Computed values

Formula; Symmetry; System; Method; Remark; Result
PdCu8(1 0 0) surface; I4/mmm, tetragonal; film 3.8 angstroms in thickness; HISS; doubtful: it includes the strain energy of another functional's geometry; γ_surf 1.49 J/m^2
BiCo2F9; P321; Cl substituting for F (next to 1 Co), 1 in 27; r2SCAN+rVV10; "not the ground state; doubtful: the cells may differ in a second way, such as a distortion that only some of them made, so their differences needn't come from the stated change"; substitution energy 1.03 eV
TiSn2S6; P-31m, trigonal; Sb_Sn center, doped with 16.7% antimony; rev-vdW-DF2; -; DOS near E_F (about ±0.4 eV) 0.258 states/eV per atom
NiSiP2; P-4m2; neutral P-on-Ni antisite, 32-atom cell, from the pure elements; r2SCAN meta-GGA; -; defect formation energy 1.05 eV